DFT results

AlCrIrO6 (P4_2nm, #102) by r2SCAN+U shifted to the HSE06 gap → theoretical absorption edge offset above E_g 0.11 eV, direct absorption onset at α = 10 μm⁻¹ 0.94 eV, α_dir(589 nm) 39 per μm, photovoltaic efficiency limit of a 0.5 μm film from direct optical transitions 20.6 %
SrCa3Au2 (Pmc2_1, #26) by r2SCAN → DOS at the Fermi level 0.73 per eV per atom
CaYGa2 (Amm2, #38) by r2SCAN → Ca 3d contribution to N(E_F) in states per eV per Ca atom 0.27, Y 4d contribution to N(E_F) in states per eV per Y atom 0.56, Ga 4s contribution to N(E_F) in states per eV per Ga atom 0.010, Ga 4p contribution to N(E_F) in states per eV per Ga atom 0.38
BaMgO2 (P4/nmm) by r2SCAN → ΔE_f -2.83 eV per atom
Na5CrBr8 (Cmmm) by r2SCAN+U+rVV10 → electric field gradient V_zz at Cr 1.09 ×10²¹ V/m², EFG asymmetry parameter η at the Cr site 0.06, absolute value of the nuclear quadrupole coupling constant of chromium 3.95 MHz, highest ν_NQR(Cr) 1.97 MHz
CoPt12In3 (P4/mmm, #123) by r2SCAN → density of states at the Fermi level with spin-orbit coupling 0.76 per eV per atom
Rb4SrMn3F12 (Im-3m, #229) by r2SCAN+U → electron band mass 0.50 m_e
Y2Ni2Si3 (Cmcm, #63) by r2SCAN → DOS at the Fermi level 0.45 per eV per atom
La3Ir4P4 (Immm, #71) by r2SCAN → K_0 150 GPa
CsRbKSb (P-3m1) by r2SCAN+rVV10 → 5s-projected electron count per Sb site in the occupied bands 1.8, normalized first moment of the occupied Sb 5s projected density of states about the VBM -7.20 eV, 5p-projected electron count per Sb site in the occupied bands 4.8, normalized first moment of the occupied Sb 5p projected density of states about the VBM -0.35 eV
La2PtCuZn4 (Amm2, #38) by r2SCAN → width of the energy range where the principal components of Re ε differ in sign 0.00 eV, average imaginary part of the interband relative permittivity (800–2500 nm) 38
Hf3MoB4 (Pm, #6) by r2SCAN → CIELAB lightness 75, a* -1, b* value 2, chroma C* 2